crystal  symmetry  system  method  remark  ΔE_f [eV atom⁻¹]  observed
Pd4Au3Ag2In3  P-3m1  -  WC  doubtful: it includes the strain energy of another functional's geometry  -0.3  -
SnSi2  Fm-3m, No. 225  -  LDA  -  0.8  -
CsZn2Al2  I4/mmm, No. 139  -  LDA  -  0.2  -
Mg2CdZn5S8  R3m, No. 160  -  PBE  -  -0.9  -
Ti3PtS8  R-3m, No. 166  -  PBE  -  -1.0  -
RbCd2AsS  I-4m2, No. 119  -  PBE+D3(BJ)  doubtful: it includes the strain energy of another functional's geometry  -0.4  -
CuCo4Ni3  P-4m2, No. 115  -  PBE  -  0.0  -
Al2NP  P-6m2, No. 187  -  PBE+D3(BJ)  -  0.2  -
Mo2SSe3  -  sheet  PBE  -  -0.7  -
HfTaSi  Pnma  -  SCAN  doubtful: it includes the strain energy of another functional's geometry  -0.7  -
DyY2Mn9Pt2  C2/m, No. 12  -  PBE  -  -0.1  -
La3AlO6  P3m1  -  MACE-MPA-0 (machine-learned potential)  -  -3.2  -
TaNbW2S8  Pmm2, No. 25  -  r²SCAN+rVV10  doubtful: it includes the strain energy of another functional's geometry  -1.1  -
germanium telluride  P63mc, No. 186  -  optB88-vdW  -  0.0  GeTe (R3m): formation enthalpy -0.173 eV/atom (298 K)
AlBP2  P-6m2  -  PET-OMAD-S (machine-learned potential)  doubtful: it includes the strain energy of another functional's geometry  0.5  -
CoZnO2  P3m1, No. 156  17% unlike-species pairs, P3m1 ordering  PBEsol  doubtful  -1.0  -
lanthanum scandate  P3m1, No. 156  -  PW91  doubtful: it includes the strain energy of another functional's geometry  -3.3  -
Ge2SbAsTe5  P3m1, No. 156  -  PET-MAD-S 1.6 (machine-learned potential)  doubtful: it includes the strain energy of another functional's geometry  0.0  -
RuVO4  P-421m, No. 113  -  r²SCAN  doubtful: it includes the strain energy of another functional's geometry  -1.9  -
Pt8GeSi7  Pm  -  PBE  -  -0.6  -
WMoS3Te  P-6m2, No. 187  -  PBE+D3(BJ)  -  -0.7  -
Mn4SeTe3  P4mm  -  LAK  not the ground state; doubtful: it includes the strain energy of another functional's geometry  0.2  -
V6Ga2Si3  Ibam, No. 72  -  PBE  -  -0.4  -
Ag5FBr4  I4/mmm, No. 139  -  PBEsol  -  -0.4  -